Calculations on the (11-20) surface of Zn2SeS [P3m1] (3.9 Å film) with DFT (PBE) yield an ionization potential of 6.06 eV.

With DFT (PBE), we obtain for the (010) surface of monoclinic ZrO2 [P21/c] (7.9 Å film) an ionization potential of 3.72 eV.

With PBE+D3(BJ), we obtain for a two-dimensional (2D) nanosheet of SnGeBi4Se4Te4 (remark: doubtful) an ionization potential of 4.86 eV.

With DFT (LDA), we obtain for the (001) surface of Rb2CaH4 [I4/mmm] (21.9 Å film) an ionization potential of 4.21 eV.

Calculations on a two-dimensional (2D) nanosheet of InGaSSe with DFT (PBEsol) (remark: doubtful) yield an ionization potential of 5.92 eV.

With DFT (PBE), we obtain for rhombohedral In4AlP2As3(11-20) [R3m] (4.2 Å film) an ionization potential of 5.34 eV.

Calculations on a two-dimensional (2D) nanosheet of ordered BiCl1.5I1.5 with revPBE+D3(BJ) (remark: doubtful) yield an ionization potential of 6.71 eV.

Calculations on a two-dimensional (2D) nanosheet of rhombohedral SnSb2Te4 [R-3m] (1 layer) with optB88-vdW yield an ionization potential of 5.13 eV.

With PBE+D3(BJ), we obtain for the (11-20) surface of Na3I2Br [P-6m2] (4.3 Å film) an ionization potential of 6.32 eV.

Calculations on monoclinic Cd5HgSe3Te3(010) [Cm] (13.4 Å film) with DFT (r2SCAN) yield an ionization potential of 5.57 eV.

With PBE+D3(BJ), we obtain for a sheet of Zr3TiSe8 [Pmm2] (2 layers) (remark: doubtful) an ionization potential of 5.73 eV.

Calculations on a two-dimensional (2D) nanosheet of orthorhombic ordered Sn0.5Ge0.5S [Pmc21] (1 layer) with HSE06@PBE (remark: doubtful) yield an ionization potential of 5.05 eV.

With DFT (PBEsol), we obtain for trigonal B2NP(11-20) [P3m1] (7.2 Å film) an ionization potential of 4.92 eV.

With PBE+D3, we obtain for a two-dimensional (2D) nanosheet of monoclinic ordered SnS1.5Se0.5 [Cm] (1 layer) (remark: doubtful) an ionization potential of 6.50 eV.

Calculations on rhombohedral InGaPAs(11-20) [R3m] (10.3 Å film) with DFT (PBE) yield an ionization potential of 5.02 eV.

With DFT (PBEsol), we obtain for trigonal Rb4PtPdC4(11-20) [P-3m1] (10.7 Å film) an ionization potential of 2.25 eV.

Calculations on a (110) thin film of ordered Mg0.5Zn0.5O (about 8 Å thick ({100} on the underlying cubic axes), with Sn for the outermost Zn) with DFT (PBEsol) yield an ionization potential of 4.61 eV.

With DFT (LDA), we obtain for a two-dimensional (2D) nanosheet of rhombohedral ZnSnS2 [R3m] (4 layers) (remark: doubtful) an ionization potential of 5.36 eV.

Calculations on orthorhombic ordered Sc0.5Ga0.5N(100) [Pmn21] (6.7 Å film) with DFT (PBEsol) yield an ionization potential of 4.62 eV.

With DFT (PBE), we obtain for TiO2-II(010) (10.9 Å film) an ionization potential of 7.15 eV. Experimentally, TiO2 (anatase, I41/amd) has an ionisation energy of 7.3 eV (valence band maximum relative to vacuum).

With DFT (LDA), we obtain for the (11-20) surface of InAl3N4 [P3m1] (6.4 Å film) an ionization potential of 5.76 eV.

With HSE03, we obtain for a neutral V_Cd center in a sheet of ordered Mg0.5Cd0.5Cl2 (24-atom cell) an ionization potential of 8.29 eV.

With r²SCAN+rVV10, we obtain for the (11-20) surface of MgZnSe2 [P3m1] (8.2 Å film) an ionization potential of 6.35 eV.

Calculations on a (010) thin film of CdAs (about 8 Å thick, with Bi for the outermost As) with DFT (PBE) yield an ionization potential of 4.05 eV.

Calculations on a two-dimensional (2D) nanosheet of monoclinic ZrSSe [C2/m] (1 layer) with LAK yield an ionization potential of 6.28 eV.

Calculations on the (100) surface of Li2HfO3 [C2/m] (14.0 Å film) with DFT (LDA) yield an ionization potential of 6.28 eV.

With HSE06@PBE, we obtain for the (0001) surface of β-Si3N4 [P63/m] (4.3 Å film) an ionization potential of 6.69 eV.

With DFT (LDA), we obtain for orthorhombic B3Sb2As(100) [Imm2] (7.2 Å film) an ionization potential of 5.19 eV.

Calculations on orthorhombic NaLiAl2Se4(100) [C2221] (9.1 Å film) with PBEsol+D3 yield an ionization potential of 4.69 eV.

With DFT (PBE), we obtain for a two-dimensional (2D) nanosheet of HfZrSeS3O2 (remark: doubtful) an ionization potential of 5.27 eV.

With r²SCAN+rVV10, we obtain for tetragonal SiO2(100) [I41/amd] (3.5 Å film) an ionization potential of 8.43 eV. When SiO2 (amorphous) is measured, the ionisation energy is 9.4 eV.

With DFT (LDA), we obtain for a Te_S center in a sheet of GaS (1 in 18) (remark: doubtful) an ionization potential of 6.14 eV.